First-principles data

* Hf4SSe6Te (Pm), -1.2% biaxial strain in the (001) plane: PBE+D3(BJ) lattice constant a 6.349 Å, lattice constant b 3.671 Å, lattice constant c 12.38 Å, density 7.754 g/cm³, mean distance to the nearest neighbour 2.637 Å, shortest distance from S to its first shell of neighbours 2.528 Å